Computed values

crystal  symmetry  method  magnetic moment [μB/atom]
triclinic KS₂Cl₇  No. 2  r²SCAN  0.00
orthorhombic NaLiTe  No. 62  r²SCAN+rVV10  0.00